Computed values

Formula  Space group  Theory  Result
Rb3K5Cl8  R-3m  r2SCAN+rVV10  Rb 4p orbital occupancy per atom 6.0; occupied Rb 4p band centre relative to the VBM -8.13 eV; K 3p orbital occupancy per atom 6.0; occupied K 3p band centre relative to the VBM -10.84 eV; Cl 3p orbital occupancy per atom 5.8; occupied Cl 3p band centre relative to the VBM -0.40 eV
Co2 Ir1 W1  No. 40  r2SCAN  W 5d orbital occupancy per atom 5.0; barycentre of the filled part of the W 5d band referenced to the Fermi energy -3.60 eV; Co 3d orbital occupancy per atom 7.8; barycentre of the filled part of the Co 3d band referenced to the Fermi energy -2.33 eV; Ir 5d orbital occupancy per atom 7.9; barycentre of the filled part of the Ir 5d band referenced to the Fermi energy -4.18 eV